[HSE06 hybrid DFT] Na3GdI3Br3 in #8: computed lowest direct bandgap = 4.33 eV